Calculated properties

A pair made of an oxygen vacancy and a zinc-for-aluminum substitution (V_{O}–Zn_{Al}) in α-Al₂O₃ (space group R3̄c) (charge 0, spin 1/2, about C1 symmetry, nucleus: O with 4 Al at 1.88 to 1.96 Å, 3.04 Å from the atom with the most spin) was studied in DD-PBE0 on HSE06 geometries, where its Fermi contact hyperfine coupling a_iso of ¹⁷O equals -24.3 MHz, its axial component of the ¹⁷O hyperfine tensor, (A∥ − A_iso)/2 equals -4.90 MHz, its nuclear quadrupole coupling constant of ¹⁷O equals 2.73 MHz and its Voronoi atomic spin population ρ equals 0.036 electrons.
Within DD-PBE0 on HSE06 geometries, Os on Hf's site in monoclinic HfO2 (space group P21/c) (charge +1, spin 3/2, about C1 symmetry, nucleus: O with 1 Os at 2.05 Å and 3 Hf at 2.18 to 2.33 Å, 2.05 Å from the atom with the most spin) is found to have a Fermi contact hyperfine coupling a_iso of ¹⁷O of -3.92 MHz, an axial component of the ¹⁷O hyperfine tensor, (A∥ − A_iso)/2 of 2.80 MHz, a nuclear quadrupole coupling constant of ¹⁷O of -3.39 MHz and a Voronoi atomic spin population ρ of 0.091 electrons.